DFT results

| formula | case | functional | remark | result |
|---|---|---|---|---|
| dried amorphous SiO2, with strained, exposed Si and 1.4 free OH per nm² | reaction Mo(PhEt)2 → Mo(PhEt)* + PhEt (with further changes of bonds; Mo(PhEt)2 = bis(ethylbenzene)molybdenum), 1.45 nm² cell | optB88-vdW//r²SCAN+rVV10 | not checked against measurements; one patch of a glass that a learned potential made; other bonds change too; the slab has a lower form | reaction energy to the adsorbed products, relative to the separated reactants -1.22 eV; reaction energy including product desorption, relative to the separated reactants -0.32 eV; by-product desorption energy 0.90 eV |
| clean Cu(111) surface | reaction Ru(tmm)(CO)3 → Ru(tmm)(CO)2* + CO* (Ru(tmm)(CO)3 = tricarbonyl(trimethylenemethane)ruthenium) at a full inhibitor layer of p-toluidine (bound by toluidine → C7H8N* + ½ H2; 4.0 per nm²), less one molecule per cell,, 1.48 nm² periodic slab model | optB88-vdW//r²SCAN+rVV10 | not checked against measurements; the inhibitors move aside, over an unknown barrier | reaction energy to the adsorbed products, relative to the separated reactants -0.63 eV |
| wurtzite-type CoO(0001) surface with a bridging OH coverage of 5.7 nm⁻² (model of the native oxide of Co) | reaction Mo(C6H6)2 → Mo(C6H6)* + C6H6, 1.40 nm² periodic slab model | r²SCAN+rVV10 | not checked against measurements; a structure isn't fully relaxed | reaction energy to the adsorbed products, relative to the separated reactants -0.35 eV; reaction energy including product desorption, relative to the separated reactants -0.33 eV |
| clean Ru(0001) surface | reaction [C4H11O3Si]H* + Hf(NMe2)4 → [C4H11O3Si]Hf(NMe2)3* + HNMe2 (Hf(NMe2)4 = tetrakis(dimethylamido)hafnium) at a full inhibitor layer of butyltrihydroxysilane (bound by Si(nBu)(OH)3 → SiC4H11O3* + ½ H2; 5.1 per nm²), 1.57 nm² periodic slab model | r²SCAN+rVV10 | not checked against measurements; a product has no bond to the surface, and might desorb | reaction energy to the adsorbed products, relative to the separated reactants 0.31 eV |
| 4H-SiC(0001) with 1 ML of H (one atop each surface Si) | reaction Si-H* + HfCp(NMe2)3 → Si-NMe2* + HfH(C5H5)(NMe2)2 (HfCp(NMe2)3 = (cyclopentadienyl)tris(dimethylamido)hafnium), 0.98 nm² periodic slab model | rev-vdW-DF2//r²SCAN+rVV10 | not checked against measurements; on the hexagonally stacked one of this polytype's two terraces | reaction energy to the adsorbed products, relative to the separated reactants 0.15 eV; reaction energy including product desorption, relative to the separated reactants 0.76 eV; by-product desorption energy 0.61 eV |
| a-HfO2 with an OH site density of 6.7 sites/nm² | reaction [CH3S]* + HfCl4 → Cl* + [CH3S]HfCl3 at a full inhibitor layer of methanethiol (bound by MeSH + OH* → CH3S* + H2O; 3.3 per nm²), 1.19 nm² periodic slab model | optB88-vdW//r²SCAN+rVV10 | not checked against measurements; one patch of a glass that a learned potential made | reaction energy including product desorption, relative to the separated reactants 0.11 eV |
| clean Co(0001) surface | reaction HfCp2Me2 → Hf(C5H5)2Me* + Me* (HfCp2Me2 = bis(cyclopentadienyl)dimethylhafnium), 0.84 nm² periodic slab model | r²SCAN+rVV10 | not checked against measurements | E(adsorbed products) − E(separated reactants), with the surface annealed -1.85 eV |
| NH-terminated TiN(111) (a full NH monolayer on the sites of the next N layer) | reaction N-H* + Hf(OtBu)4 → N-Hf(OtBu)3* + tBuOH (Hf(OtBu)4 = tetrakis(tert-butoxo)hafnium), 1.47 nm² periodic slab model | RPBE//r²SCAN+rVV10 | not checked against measurements | reaction energy including product desorption, relative to the separated reactants 1.85 eV |
| hydroxylated rutile-type SnO2(110) with 4.7 μ1-OH and 4.7 μ2-OH per nm² | reaction O-H* + HfCl4 → O-HfCl3* + HCl at a full inhibitor layer of (dimethylamino)trimethylsilane (bound by SiMe3(NMe2) + H* → SiC3H9* + C2H7N; 2.3 per nm²), 1.29 nm² periodic slab model | rev-vdW-DF2//r²SCAN+rVV10 | not checked against measurements; sensitive to the slab's thickness | reaction energy including product desorption, relative to the separated reactants 0.56 eV |
| H-terminated Si(110) (one H per top-layer Si atom) | reaction Si-H* + HfCp(NMe2)3 → Si-Hf(NMe2)3* + CpH (HfCp(NMe2)3 = (cyclopentadienyl)tris(dimethylamido)hafnium), 1.25 nm² periodic slab model | rev-vdW-DF2//r²SCAN+rVV10 | not checked against measurements; the gaseous product is hardly bound there | reaction energy to the adsorbed products, relative to the separated reactants 1.46 eV |
| clean W(110) surface | reaction TaCl5 → TaCl4* + Cl* at a full inhibitor layer of butanethiol (bound by BuSH → C4H9S* + ½ H2; 6.1 per nm²), less one molecule per cell,, 1.48 nm² periodic slab model | r²SCAN+rVV10 | not checked against measurements; the inhibitors move aside, over an unknown barrier; the reference layer relaxed to a lower form | reaction energy to the adsorbed products, relative to the separated reactants -1.21 eV |
| hydroxylated monoclinic ZrO2(-111), with 4.5 bridging OH per nm² | reaction Mo(cht)(CO)3 → Mo(cht)(CO)2* + CO (Mo(cht)(CO)3 = tricarbonyl(cycloheptatriene)molybdenum), 1.33 nm² cell | ωB97M-V//r²SCAN+rVV10 | not checked against measurements | reaction energy to the adsorbed products, relative to the separated reactants -0.50 eV; reaction energy including product desorption, relative to the separated reactants -0.32 eV; by-product desorption energy 0.17 eV |